| Compound | Case | Functional | Remark | Result |
|---|---|---|---|---|
| β-Si3N4(0001) with 6.0 NH2 and 6.0 NH per nm² | etch step (*N)2SiF2 + HCOOH(g) → (*N)SiF2(OCHO) + *NH (HCOOH breaking the Si-N back bond; once the site has reacted with 1 HF; the site also has a dative bond to *NH2), 1.50 nm² cell | HSE06-D3(BJ)//r2SCAN+rVV10 | - | computed thin-slab energy gap before the reaction step, taking surface states into account 4.39 eV; pre-reaction highest occupied energy level of the slab with respect to vacuum -5.19 eV; lowest unoccupied level of the slab relative to the vacuum level before reaction -0.80 eV; computed gap between the highest occupied and lowest unoccupied levels of the thin slab at the TS, including surface states 4.42 eV |
| bare Mo(110) surface | reaction C2H3O* + H2O → C2H4O + OH* at a full inhibitor layer of acetic acid (bound by AcOH → C2H3O* + O* + ½ H2; 3.9 per nm²), 1.54 nm² surface unit cell, gas-phase pressure of 10 Pa | transition-state theory on r2SCAN+rVV10 | this method missed its lab check on layers' densities and losses | log10 k in s⁻¹ for the product desorption step at 250 °C 6.6; log10 of the reaction probability per surface collision at 250 °C -7.5 |